hexagonal Ni$_5$Ge$_3$ (P6$_3$/mcm), substitutional Al on the Ge site (Al$_\text{Ge}$), substitution level 1/12; HSE06 hybrid DFT; energy of substitution: -0.62 eV
trigonal MoN (P3m1), substitutional H on the N site (H$_\text{N}$), substitution level 1/18; r2SCAN meta-GGA; energy of substitution: 0.26 eV
tetragonal Sn$_6$SiO$_8$ (I$\bar{4}$m2), substitutional Ru on the Sn site (Ru$_\text{Sn}$), substitution level 1/12; r2SCAN meta-GGA; energy of substitution: 3.89 eV
tetragonal Y$_2$VPO$_8$ (I$\bar{4}$m2), substitutional S on the O site (S$_\text{O}$) (next to 1 P), substitution level 1/24; r²SCAN+D3(BJ)-ATM; energy of substitution: 4.24 eV
Ir3Co (P-6m2), Pd substituting for Ir (next to 12 Ir), 1 in 27; MACE-MPA-0 (machine-learned potential); energy of substitution: 0.45 eV
MgSiO3 post-perovskite (Cmcm), Ru substituting for Mg, 1 in 12; HSE06 hybrid DFT; energy of substitution: 6.01 eV
stannite-type Cu$_2$ZnGeSe$_4$, substitutional Re on the Cu site (Re$_\text{Cu}$), substitution level 1/8; BEEF-vdW; energy of substitution: 2.99 eV
layered LiNbO$_2$, substitutional Sb on the Nb site (Sb$_\text{Nb}$), substitution level 1/8; DFT-LDA (remark: doubtful: it includes the strain energy of another functional's geometry); energy of substitution: 6.03 eV
L12 NbIr$_3$, substitutional W on the Nb site (W$_\text{Nb}$), substitution level 1/8; PET-OMat-S (machine-learned potential); energy of substitution: 1.05 eV
tetragonal WGe$_2$ (I4/mmm), substitutional Hf on the W site (Hf$_\text{W}$), substitution level 1/9; DFT (PBEsol); energy of substitution: -1.14 eV
tetragonal Cu$_3$PS$_4$ (I$\bar{4}$2m), substitutional As on the P site (As$_\text{P}$), substitution level 1/4; SevenNet-0+D3(BJ) (machine-learned potential); energy of substitution: 0.73 eV
cubic MoPtNi$_4$ (F$\bar{4}$3m), substitutional Zn on the Ni site (Zn$_\text{Ni}$), substitution level 1/16; DFT (PBEsol); energy of substitution: 0.02 eV